HSE06 hybrid DFT predicts that the (110) surface of Ba3Se4I2 (C2/c) (ending in Ba over Se and I, from the bulk band edges) has an ionization energy of 4.49 eV.
r²SCAN with HSE06 band edges gives Cu$_\text{i}$ in vysotskite (palladium sulfide) a transition level above valence band (+1/0) of 0.83 eV and a transition level below conduction band (+1/0) of 0.02 eV.